BEEF-vdW gives rhombohedral BaF<sub>6</sub>Mo (R-3) (remark: doubtful: it includes the strain energy of another functional's geometry) an enthalpy of formation of -3.1 eV atom⁻¹. r2SCAN predicts that a two-dimensional structure of MoNbSe<sub>4</sub> has a workfunction of 5.6 eV. r2SCAN predicts that a substitutional Ta impurity at the Ni site in awaruite (FeNi<sub>3</sub>) (1 in 24) has a density of states within about 0.4 eV of the Fermi energy of 0.654 states/eV per atom, a spin polarization P close to the Fermi level of -57.87 % and a highest spin moment of any atom of 3.204 μB. HSE06@PBE gives Cd3 S1 Se1 Te1(100) (Imm2) (6.5 Å slab) a CBM depth below vacuum of 3.9 eV. r²SCAN+rVV10 predicts that a (10-10)-oriented surface of trigonal Mn<sub>2</sub>O<sub>6</sub>Ti (P-31m) (4.1 Å film) (remark: not the ground state; doubtful: it includes the strain energy of another functional's geometry) has an E<sub>surf</sub> of 2.6 J m⁻². r2SCAN gives orthorhombic AgCuGe<sub>2</sub>Sr (F222) a calculated bandgap energy of 0.0 eV. OFR2 gives tetragonal AlMo<sub>2</sub>W (P4/mmm) a V/N of 15 Å³/atom. optB88-vdW gives hexagonal Al<sub>2</sub>Sc (P6<sub>3</sub>/mmc) a density of states within about 0.4 eV of the Fermi energy of 0.606 states/eV per atom. r2SCAN gives tetragonal FeO<sub>4</sub>Rb<sub>2</sub>Tl (I-4) (remark: not the ground state) an elastic modulus C<sub>33</sub> of 43.25 GPa, an elastic modulus C<sub>44</sub> of 22.24 GPa, a highest spin moment of any atom of 3.933 μB, a Poisson's ratio (Voigt–Reuss–Hill average) of 0.390, a polycrystalline P-wave velocity of 3.421 km/s and a transverse sound velocity v<sub>t</sub> of the polycrystalline aggregate of 1.452 km/s. r2SCAN predicts that Cd substituting for Mg in Ba3Mg2Al7 (C2/m) (1 in 6) has a substitution energy E<sub>sub</sub> of -0.1 eV. HSE06+D3(BJ) gives a two-dimensional structure of tetragonal NbSeSi (P4/nmm) (3 layers) (remark: doubtful) a workfunction of 4.6 eV. HSE06 predicts that a substitutional Si impurity at the Sn site (site 2 of 3) in rhombohedral Ge<sub>11</sub>Sn<sub>3</sub> (R3m) (1 in 9) has a density of states within about 0.4 eV of the Fermi energy of 0.027 states/eV per atom.